{"formula": "amorphous InGaZnO4 quenched at 3 K/ps", "case": "O atom (bonded to 2 In and 1 Ga; to 2 In, 1 Ga and 1 Zn without the defect; 2.49 Å from the defect) at an O vacancy (charge +2; the missing O was bonded to 1 In, 2 Ga and 1 Zn; nearest metals In at 2.2 Å, Zn at 2.4 Å, Ga at 2.5 Å, Ga at 2.8 Å and In at 3.1 Å)", "xc": "HSE06 on r2SCAN geometries", "remark": "such values missed their lab check; a learned potential made the glass", "¹⁷O quadrupole coupling C_Q (eQV_zz/h) [MHz]": 5.05}